Ti substituting for Si at the (011) twin boundary in C54 TiSi2, substituting for Si 2.0 Å from the boundary plane, one antisite atom per 1.13 nm², with a the shortest axis and c the longest / r2SCAN meta-GGA (remark: not checked against measurements) / segregation energy from a substitutional site in bulk TiSi2 (negative if bound): 0.05 eV